DFT results

At the PBEsol level, Au on the Cu site (7-fold site) in hexagonal Al$_2$Cu$_4$HfSr (space group P$\bar{6}$m2) (1 out of 16) shows a substitutional energy of -0.80 eV.
At the LDA level, Pb on the Al site (site 4 of 6) in rhombohedral Al$_3$As$_4$Ga (space group R3m) (1 out of 18) (remark: doubtful: it includes the strain energy of another functional's geometry) shows a substitutional energy of 2.05 eV.